- HfO$_2$ (hafnium(IV) oxide) in Pca2$_1$, migration of the As interstitial, path: the lowest for long-range travel along one line, charge -1: r2SCAN (remark: a rival form or path lies close; not checked against measurements) migration energy E$_m$ at ΔV/V$_0$ = -1.5% (hydrostatic) 0.498 eV, migration energy E$_m$ at ΔV/V$_0$ = +1.5% (hydrostatic) 0.638 eV, diffusion barrier at -2% equibiaxial strain in the (001) plane 0.235 eV, migration energy at -1% strain under uniaxial stress along [100] 0.545 eV, migration energy at +1% strain under uniaxial stress along [100] 0.600 eV
- sapphire (aluminum(III) oxide), migration of the Li interstitial, path: the lowest for long-range travel within one plane, charge +1: r2SCAN (remark: a rival form or path lies close; not checked against measurements) migration energy E$_m$ at ΔV/V$_0$ = -1.5% (hydrostatic) 2.728 eV, migration energy E$_m$ at ΔV/V$_0$ = +1.5% (hydrostatic) 2.430 eV, diffusion barrier at -2% equibiaxial strain in the (001) plane 2.828 eV, diffusion barrier at +2% equibiaxial strain in the (001) plane 2.301 eV, migration energy at -1% strain under uniaxial stress along [100], most favorable orientation 2.596 eV, migration energy at +1% strain under uniaxial stress along [100], most favorable orientation 2.498 eV
- 3C-carborundum, vacancy-mediated B diffusion on the C sublattice, path: the lowest for long-range travel, charge +1: r2SCAN (remark: a rival form or path lies close; not checked against measurements) migration energy E$_m$ at ΔV/V$_0$ = -1.5% (hydrostatic) 5.635 eV, migration energy E$_m$ at ΔV/V$_0$ = +1.5% (hydrostatic) 5.501 eV, migration energy at -2% biaxial strain in the (001) plane for the most favorable orientation 5.020 eV, migration energy at +2% biaxial strain in the (001) plane for the most favorable orientation 5.066 eV, migration energy at -1% strain under uniaxial stress along [110], most favorable orientation 5.421 eV, migration energy at +1% strain under uniaxial stress along [110], most favorable orientation 5.385 eV
- diamond cubic elemental silicon, migration of the W interstitial, path: the lowest for long-range travel, charge +1: r2SCAN (remark: a change of spin could lower the barrier; this method missed its lab check) migration energy E$_m$ at ΔV/V$_0$ = -1.5% (hydrostatic) 2.255 eV, migration energy E$_m$ at ΔV/V$_0$ = +1.5% (hydrostatic) 2.033 eV, migration energy at +2% biaxial strain in the (001) plane for the most favorable orientation 1.919 eV, migration energy at -1% strain under uniaxial stress along [110], most favorable orientation 2.169 eV, migration energy at +1% strain under uniaxial stress along [110], most favorable orientation 2.083 eV
- monoclinic zirconium(IV) oxide in P2$_1$/c, migration of the In interstitial, path: the lowest for long-range travel within one plane, charge +3: r2SCAN (remark: a rival form or path lies close; not checked against measurements) migration energy E$_m$ at ΔV/V$_0$ = -1.5% (hydrostatic) 2.353 eV, migration energy E$_m$ at ΔV/V$_0$ = +1.5% (hydrostatic) 1.989 eV, diffusion barrier at -2% equibiaxial strain in the (001) plane 2.225 eV, diffusion barrier at +2% equibiaxial strain in the (001) plane 2.042 eV, migration energy at -1% strain under uniaxial stress along [100] 2.239 eV, migration energy at +1% strain under uniaxial stress along [100] 2.121 eV
- bixbyite diindium trioxide in Ia$\bar{3}$, migration of the Be interstitial, path: the lowest for long-range travel, charge +2: r2SCAN (remark: a rival form or path lies close; not checked against measurements) migration energy E$_m$ at ΔV/V$_0$ = -1.5% (hydrostatic) 1.567 eV, migration energy E$_m$ at ΔV/V$_0$ = +1.5% (hydrostatic) 1.738 eV, migration energy at -2% biaxial strain in the (001) plane for the most favorable orientation 1.454 eV, migration energy at +2% biaxial strain in the (001) plane for the most favorable orientation 1.611 eV, migration energy at -1% strain under uniaxial stress along [110], most favorable orientation 1.553 eV, migration energy at +1% strain under uniaxial stress along [110], most favorable orientation 1.649 eV
- Cu (copper) in Fm$\bar{3}$m, vacancy-mediated Mo diffusion on the Cu sublattice, path: the lowest for long-range travel: PBEsol (remark: a rival form or path lies close; this method missed its lab check) migration energy E$_m$ at ΔV/V$_0$ = -1.5% (hydrostatic) 0.917 eV, migration energy E$_m$ at ΔV/V$_0$ = +1.5% (hydrostatic) 0.943 eV, migration energy at -2% biaxial strain in the (111) plane for the most favorable orientation 0.824 eV, migration energy at +2% biaxial strain in the (111) plane for the most favorable orientation 0.862 eV, migration energy at -1% strain under uniaxial stress along [100], most favorable orientation 0.889 eV, migration energy at +1% strain under uniaxial stress along [100], most favorable orientation 0.858 eV
- beta-trisilicon tetranitride, migration of the B interstitial, path: the lowest for long-range travel along one line, charge -1: r2SCAN (remark: a rival form or path lies close; not checked against measurements) migration energy E$_m$ at ΔV/V$_0$ = -1.5% (hydrostatic) 0.969 eV, migration energy E$_m$ at ΔV/V$_0$ = +1.5% (hydrostatic) 0.753 eV, diffusion barrier at -2% equibiaxial strain in the (001) plane 1.715 eV, migration energy at -1% strain under uniaxial stress along [100], most favorable orientation 0.995 eV, migration energy at +1% strain under uniaxial stress along [100], most favorable orientation 0.732 eV